{"compound": "Ni2PtSb6", "space_group": "P-31m", "method": "r2SCAN", "formation energy [eV per atom]": -0.27}
{"compound": "Tl3NpCl6", "space_group": "P2_1/c", "method": "r2SCAN+U", "site moments (Np) [μB]": 3.70}
{"compound": "Y2OSeF2", "space_group": "P6_3/m", "method": "HSE06", "computed least direct gap [eV]": 3.88, "computed band gap with spin-orbit coupling [eV]": 3.78}
{"compound": "CaMoF6", "space_group": "R-3", "method": "r2SCAN+SOC", "magnetic anisotropy constant [MJ/m³]": -4.38, "magnetic anisotropy energy [meV per magnetic atom]": -3.6, "spin magnetisation [T]": 0.18}